Computed values

Compound, System, Functional, Remark, Reaction energy ΔE for converting the hydride to OH beside two trapped electrons in the -1 charge state [eV]
hydrogen interstitial defect in amorphous In-Ga-Sn oxide of metal composition In:Ga:Sn = 4:1:1, average over sites, DFT-HSE06, "a learned potential made the glass; not checked against measurements; some of its traps are shallow in r2SCAN, and may ionise in a larger cell", -0.64
interstitial H in amorphous In-Sn-Zn oxide (In:Sn:Zn = 3:1:2), mean over sites, DFT-HSE06, "a learned potential made the glass; not checked against measurements; some of its traps are shallow in r2SCAN, and may ionise in a larger cell", -0.62